Simulation summary

CH3NH3AsO2·H2O [P2_1] by r2SCAN and r2SCAN+rVV10 => refractive index n for polarisation along θ = 63° from z, φ = 0° from x 1.555, refractive index n for polarisation along θ = 27° from z, φ = 180° from x 1.602, refractive index for light polarized along the b axis 1.662
BaGe(AsO4)2 [C2/m] by r²SCAN => electron Fröhlich parameter α_e 2.70, stabilisation energy of the electron polaron 135 meV, electron polaron effective mass 0.82 m_0, hole Fröhlich parameter α_h 6.81, mean polar LO phonon energy 48 meV
β-Ga2O3 [C2/m] by r²SCAN => mean static relative permittivity ε_s 10.6, average polar optical phonon energy ħω_po 73 meV, average phonon energy 50 meV; vs experiment: static permittivity = 10 (approximate)
AsTeS2 [P1], hole carriers by r2SCAN + SOC (remark: The undoped crystal's own electrons and holes change the coefficient by 10 μV/K or more up to 10¹⁸ per cm³ at 900 K, and the second set's often at heavier doping and lower temperature too. Those values hang on the gap, and on giving electrons and holes the same relaxation time. r2SCAN usually makes a gap too narrow. HSE06 gives these bands a gap of 1.45 eV) => maximum PF/τ at 300 K 14 ×10¹⁰ W/(m K² s), maximum PF/τ at 600 K 26 ×10¹⁰ W/(m K² s), maximum PF/τ at 900 K 29 ×10¹⁰ W/(m K² s)
MgAlON [Pca21], at 300 K by r²SCAN => median free path ℓ of the phonons that carry heat 130 nm, median speed of heat-carrying phonons 4.9 km/s, median relaxation time of heat-carrying phonons 24 ps
BaCu(SeO4)2 [P-1] by r2SCAN and HSE06 => ε_s 8.6
CuCoF7 [Imma] by r2SCAN+U => frequency of the highest phonon mode 815 cm-1, ω_LO,max at Γ 807 cm-1, average phonon frequency 311 cm-1, Debye temp. (from avg. phonon frequency) 596 K, largest gap in the vibrational density of states (VDOS) 149 cm-1, zero-point energy correction 57.8 meV/atom
NaScP2S6 [Fdd2] by r²SCAN => atomic volume 25.4 Å^3/atom